Crystal & Case & Method & Remark & Adsorbate binding energy E$_b$ (more negative = stronger binding) [eV] \\
\hline
SiMe3(NMe2) adsorbed on bare α-quartz SiO2(0001), closed by siloxane bridges & coverage 0.70 per nm², intact & r2SCAN+rVV10 & not checked against measurements & -0.52 \\
CH3 adsorbed on fluorinated α-Al2O3(0001), with 15.3 bridging F per nm² & coverage 0.73 per nm², intact & rev-vdW-DF2//r2SCAN+rVV10 & not checked against measurements & -0.10 \\
Ta(NMe2)5 adsorbed on Si(100)-(2×1), with one H on each dimer atom & coverage 0.85 × 10¹⁴ cm⁻², molecular state & r2SCAN+rVV10 & not checked against measurements & -0.78 \\
acetylacetone (enol) adsorbed on hydroxylated monoclinic HfO2(-111), with 2.3 terminal OH and 2.3 bridging OH per nm² & coverage 0.76 × 10¹⁴ cm⁻², molecular state & RPA@PBEsol//r2SCAN+rVV10 & not checked against measurements; at best metastable, as a reacted form is lower in r2SCAN+rVV10; a bond of the surface opens & -1.39 \\